When an F atom (bonded to Xe, and to In of the surface) of intact adsorbed XeF2 on clean amorphous InGaZnO4 (at a coverage of 0.86/nm²) is calculated with r²SCAN ΔSCF on r²SCAN+rVV10 geometries (remark: not checked against measurements; one small patch, and a learned potential made the glass; at best metastable, as a reacted form is lower; less sure, as electrons probably drifted into a level that the hole pulls down), the core-level F 1s binding-energy shift (relative to F bonded to Xe in gaseous XeF2) is -0.31 eV and the final-state (screening) part of the F 1s shift (relative to F bonded to Xe in gaseous XeF2) is -2.21 eV.

When the reaction Ru(OH)* → Ru* + OH* on Ru/Si-terminated CsCl-type RuSi(110) is calculated with optB88-vdW//rev-vdW-DF2 (remark: this method puts whole depositions too far uphill), the reaction energy (each species adsorbed separately) is 0.24 eV.

We ran ωB97M-V//ωB97X-D3(BJ) on the gas-phase fragmentation reaction [GaCl(OH)]⁺ → [OH]⁺ + GaCl (remark: not checked against measurements) and found that its dissociation energy at 0 K is 6.99 eV.

We ran r²SCAN+rVV10 on the reaction OH* + Hacac → acac* + H2O (Hacac = acetylacetone (enol)) on methylated amorphous SiO2 (a model of SiOCH), with 2.8 Si-CH3 and 1.4 OH per nm² (1.45 nm² cell) (remark: one patch of a glass that a learned potential made; the slab may have a lower form) and found that its Bader charge of the reacting Si atom at the transition state is 3.35 e and its Bader charge of the reacting H atom at the transition state is 0.64 e.

When a pair made of an interstitial O atom and S at a substitutional site in c-Si (charge +1, spin 1/2, about C1 symmetry, nucleus: Si with 4 Si at 2.35 to 2.36 Å, 5.78 Å from the atom with the most spin) is calculated with PBEsol on HSE06 geometries (remark: the isotropic part lacks core polarization), the isotropic ²⁹Si hyperfine coupling a is -28.0 MHz and the axial ²⁹Si hyperfine coupling b (A∥ = a + 2b) is -1.53 MHz.

We ran rev-vdW-DF2 on a single ruthenium solute atom on a substitutional site 2.5 Å below the (111) surface of molybdenum (remark: this method missed its lab check on pure metals) and found that its substitution energy (Ru taken from solid Ru, Mo returned to solid Mo) is 0.55 eV and its segregation energy (from the like site 5.2 Å deep, negative if this site is favored) is -0.01 eV.

We ran r²SCAN ΔSCF on r²SCAN+rVV10 geometries on an N atom (in Cl4H5HfN3Ta; bonded to 2 H and Hf; accepting an H bond from N) of the adsorbed product of the step Hf-N-H* + TaCl5 → Hf-N-TaCl4* + HCl (earlier: HfCl4 binds at N-H and loses Cl as HCl, then NH3 replaces the grafted group's Cl with NH2, releasing HCl (three times)) on β-Si3N4 (0001) with surface densities of 6.0 nm⁻² for NH2 and 6.0 nm⁻² for NH (at a coverage of 0.67/nm²) (remark: its lab check passed, but had no case like this; the product may have lower forms) and found that its core-level N 1s binding energy (from the vacuum level of the adsorbate-free surface, calibrated to one measured line) is 400.98 eV, its core-level N 1s binding-energy shift (relative to the substrate's own line) is 0.56 eV, its initial-state part of the N 1s shift (relative to the substrate's own line) is -0.01 eV and its final-state (screening) part of the N 1s shift (relative to the substrate's own line) is 0.57 eV.

When Al(acac)(CH3) adsorbed on Rh(111) (acac: acetylacetonate) is calculated with rev-vdW-DF2 (remark: this method missed its lab check), the formation energy (against Al(s), CH4(g), H2O(g) and H2(g)) is 1.76 eV.

We ran harmonic transition-state theory on optB88-vdW//rev-vdW-DF2 on the reaction CH3C(CH)C(CH3)CHO* + O* → CH3C(C)C(CH3)CHO* + OH* on the Ru(10-15) surface (remark: the same calculation in rev-vdW-DF2 missed its lab check on barriers) and found that its log10 of the forward rate constant in s⁻¹ (200 °C, per site at unit coverages) is 1.7, its log10 of the forward rate constant in s⁻¹ (300 °C, per site at unit coverages) is 3.7, its log10 of the forward rate constant in s⁻¹ (400 °C, per site at unit coverages) is 5.2 and its log10 of the backward rate constant in s⁻¹ (300 °C, per site at unit coverages) is 0.8.

We ran harmonic transition-state theory on RPBE//rev-vdW-DF2 on the reaction SiIN(C(CH3)(NCH3))(CH3)* → Me-amd* + SiI* on Si-terminated MnP-type RhSi(011) (axes b < a < c) (Me-amd: N,N'-dimethylacetamidinate) (remark: a lower minimum than the products' lies just after the saddle) and found that its log10 of the backward rate constant in s⁻¹ (300 °C, per site at unit coverages) is 6.9.

We ran ωB97M-V//ωB97X-D3(BJ) on the gas-phase dissociation acnac⁻ → CH3C(O)CHC(CH3)NCH2 + H⁻ (parent molecule: the neutral radical of the 4-methylamino-3-penten-2-onato ligand) (remark: not checked against measurements) and found that its dissociation energy at 0 K is 3.44 eV.

When decomposition of adsorbed Rh(CH3)(CO)2 to adsorbed Rh(CO)2 and adsorbed CH3 on Al/Rh-terminated RhAl(110) is calculated with rev-vdW-DF2 (remark: this method missed its lab check), the activation barrier from the adsorbed reactant is 0.47 eV.

We ran HISS on H interstitial in amorphous In-Ga-O (In:Ga = 1:1) (site-averaged, E_F at the CBM, relative to ½H2) (remark: a learned potential made the glass; not checked against measurements) and found that its formation energy (charge +1) is -0.40 eV and its formation energy (charge -1, counting only the hydride at -1) is 0.80 eV.

We ran r²SCAN+rVV10 on a Pca2_1 HfO2 (111) slab in vacuum (8 cation layers) (polar along c, each face carrying 4 H2O per 45 Å² cell, with 1 H⁺ fewer on the positive face and 1 more on the negative face) (remark: not checked against measurements) and found that its mean cation Bader charge in cation layer 1 (counted from the polarization's positive face) is 2.66 e, its mean cation Bader charge in cation layer 2 (counted from the polarization's positive face) is 2.66 e, its mean cation Bader charge in cation layer 3 (counted from the polarization's positive face) is 2.66 e, its mean cation Bader charge in cation layer 4 (counted from the polarization's positive face) is 2.66 e, its mean cation Bader charge in cation layer 5 (counted from the polarization's positive face) is 2.66 e and its mean cation Bader charge in cation layer 6 (counted from the polarization's positive face) is 2.66 e.

We ran HSE06 on r²SCAN+rVV10 geometries on polar orthorhombic (Pca21) ZrO2 with Al on 6.25% of the cation sites and compensating vacancies on 1.56% of the O sites (stress-free, one quasi-random Zr30Al2O63 cell, uniform polarization reversal with the polar and spacer layers swapping roles) (remark: not checked against measurements) and found that its switching barrier is 25.0 meV per formula unit.

When an interstitial Si atom in alpha-Al2O3 (in the most stable geometry along its diffusion pathway) is calculated with PBEsol (remark: depends on the cell's size; a rival form or path lies close; not checked against measurements), the relaxation volume (charge +4, Fermi level at the valence band top) is 15.5 Å³ and the relaxation volume (charge +4, Fermi level at the conduction band bottom) is 48.2 Å³.

When the removal of one surface atom as GeBr(g) on initially bare Si0.5Ge0.5(100), with buckled dimers (p(2×2)), after adsorbing 6.5 Br per nm² (in-plane supercell area: 1.23 nm2) is calculated with HSE06//r²SCAN+rVV10 (remark: not checked against measurements; an upper bound; one random arrangement of the alloy), the removal energy (at the easiest site found, with any ligands taken from the surface) is 4.38 eV.

We ran LC-ωPBE-D3(BJ)/SMD//B3LYP-D4 on the aqueous cleavage of the Si-O bond of Si(CH3)3-OSi(OH)3 (a cluster model of a silylated oxide or low-k film) by HO2⁻ (keeping its O-O bond) (with 3 extra explicit water molecules and 1 M etchant, via an associative route) (remark: this method missed its lab check) and found that its Gibbs energy of the reactant complex relative to the separated reactants (25 °C) is -14.0 kJ/mol, its Gibbs energy of the intermediate relative to the separated reactants (adduct, 25 °C) is 58.5 kJ/mol, its Gibbs energy of the second transition state relative to the separated reactants (Si-O breaks, 25 °C) is 68.9 kJ/mol and its Gibbs energy of the product complex relative to the separated reactants (25 °C) is 9.0 kJ/mol.

When the Cl + Bi system (two neutral atoms in free space) (lowest-energy spin-unrestricted solution found) is calculated with scalar-relativistic r²SCAN, the expectation value of S² (0.7 Å apart) is 2.01, the expectation value of S² (0.8 Å apart) is 2.01, the expectation value of S² (0.9 Å apart) is 2.01, the expectation value of S² (1 Å apart) is 2.01, the expectation value of S² (1.1 Å apart) is 2.01 and the expectation value of S² (1.2 Å apart) is 2.01.